crystal; symmetry; case; functional; remark; result
TaGeSb; P4/nmm; -; PBEsol; -; "lowest optical phonon at the zone centre (negative if imaginary) 78.45 cm⁻¹; resistivity from phonons at 300 K (in the basal plane) 40.55 μΩ cm; resistivity from phonons at 300 K (along c) 68.00 μΩ cm; electron-phonon coupling constant λ 0.264; electrons' mean free path at 300 K 7.545 nm"
ZnPSe2S; P-1; -; HSE06+D3(BJ); -; lowest optical phonon at the zone centre (negative if imaginary) 50.57 cm⁻¹
Te2Se; R3m; at 1.5 GPa; PET-MAD-S 1.6+D3(BJ) (machine-learned potential); -; "lowest optical phonon at the zone centre (negative if imaginary) 84.47 cm⁻¹; mean lattice thermal conductivity at 300 K 2.872 W/(m K); lattice thermal conductivity across the c axis at 300 K 3.535 W/(m K); lattice thermal conductivity along the c axis at 300 K 1.547 W/(m K); mean lattice thermal conductivity at 300 K with a single isotope of each element 2.896 W/(m K)"
SnNiScLi; F-43m; -; rVV10; -; lowest optical phonon at the zone centre (negative if imaginary) 161.4 cm⁻¹
Rh3V2; Immm; at 16 GPa; PBEsol; -; lowest optical phonon at the zone centre (negative if imaginary) 103.4 cm⁻¹
cubic rhenium(VI) oxide; -; -; HSEsol; -; lowest optical phonon at the zone centre (negative if imaginary) 388.5 cm⁻¹
Mg5Pt3; Cmmm; -; PET-OMat-S (machine-learned potential); -; lowest optical phonon at the zone centre (negative if imaginary) 54.39 cm⁻¹
RhIrMo2; P4/mmm; -; PET-MAD-S 1.6 (machine-learned potential); -; lowest optical phonon at the zone centre (negative if imaginary) 122.1 cm⁻¹
Cd4SSeTe2; R3m; at 3 GPa; r²SCAN; -; lowest optical phonon at the zone centre (negative if imaginary) 46.00 cm⁻¹
HfTi2C3; Immm; -; PET-OMat-S (machine-learned potential); -; lowest optical phonon at the zone centre (negative if imaginary) 199.5 cm⁻¹
ZnCa2Ba; P4/mmm; -; HSE06; -; lowest optical phonon at the zone centre (negative if imaginary) 42.05 cm⁻¹
YClBr2; C2/m; +2.25% equibiaxial strain in (001), other strain components zero; LDA; -; lowest optical phonon at the zone centre (negative if imaginary) 36.01 cm⁻¹
RuScCa2O6; Fm-3m; -; PBEsol; "not the ground state; doubtful"; lowest optical phonon at the zone centre (negative if imaginary) -211.1 cm⁻¹
Y2AlN3; Immm; +2.4% biaxial strain in the (010) plane; r²SCAN+D3(BJ)-ATM; -; "lowest optical phonon at the zone centre (negative if imaginary) -278.2 cm⁻¹; mean electronic relative permittivity 7.674; long-wavelength refractive index (mean over directions) 2.770"
SrZnSO5; C2/c; -; PBEsol; -; "lowest optical phonon at the zone centre (negative if imaginary) -212.9 cm⁻¹; mean electronic relative permittivity 4.339; long-wavelength refractive index (mean over directions) 2.083"
ZnBeS2; Pmc21; -; r²SCAN; -; "lowest optical phonon at the zone centre (negative if imaginary) 83.17 cm⁻¹; mean lattice thermal conductivity at 300 K 22.69 W/(m K); mean lattice thermal conductivity at 300 K with a single isotope of each element 24.13 W/(m K)"
In2Sc2BN5; R3m; -; PBEsol; -; "lowest optical phonon at the zone centre (negative if imaginary) -553.3 cm⁻¹; mean electronic relative permittivity 10.47; long-wavelength refractive index (mean over directions) 3.236"
ordered Mg0.75Cd0.25S; R-3m; -; r²SCAN; -; "lowest optical phonon at the zone centre (negative if imaginary) 82.44 cm⁻¹; mean electronic relative permittivity 5.473; long-wavelength refractive index (mean over directions) 2.339; birefringence (extraordinary less ordinary index) -0.002"
WMoSr2O6; P-1; -; MACE-MPA-0 (machine-learned potential); -; lowest optical phonon at the zone centre (negative if imaginary) 74.84 cm⁻¹
W5TaTi2; C2/m; +4.5% equibiaxial strain in (001), other strain components zero; EAM (force field); -; lowest optical phonon at the zone centre (negative if imaginary) 78.75 cm⁻¹
Ta2SrS5O; Cm; uniaxially strained by +2% along [001]; r²SCAN; -; "lowest optical phonon at the zone centre (negative if imaginary) -46.31 cm⁻¹; mean electronic relative permittivity 7.096; long-wavelength refractive index (mean over directions) 2.664"
Gd2Si2O7; C2/m; at 10 GPa; PET-OMat-S (machine-learned potential); -; lowest optical phonon at the zone centre (negative if imaginary) 69.36 cm⁻¹
CuPdTa; P-6m2; -; HSE06; -; lowest optical phonon at the zone centre (negative if imaginary) 47.24 cm⁻¹
AgK5O2Po; P4/mmm; -; PBEsol; -; "lowest optical phonon at the zone centre (negative if imaginary) 57.66 cm⁻¹; mean electronic relative permittivity 3.668; long-wavelength refractive index (mean over directions) 1.915"